Calculated properties

Al7P2As3Sb2 (space group R3m), V(P)^{0} (site 2 of 2), 56-atom cell
functional: r²SCAN
remark: doubtful
net spin moment of the cell: 0.333 μB
largest spin moment on one atom: 0.025 μB

CaYAsS (space group R3m)
functional: HSE06
bulk modulus: 65 GPa